Simulation summary

Crystal	Symmetry	System	Theory	Remark	Result
CsNa4LiBi2	P3m1	-	r2SCAN	doubtful: the gap is so narrow that the bands may be crossed or inverted	theoretical band-gap energy 0.1 eV
TaNbS5	Immm	-	MACE-MPA-0 (machine-learned potential)	-	volume 25 Å³ per atom
HfWMn4	F-43m, #216	on the lattice of TiWMn4	HSE06	-	DOS near EF (about ±0.2 eV) 0.657 states/eV per atom
MoCu3	Pmmn	-	PBEsol	-	volume 12 Å³ per atom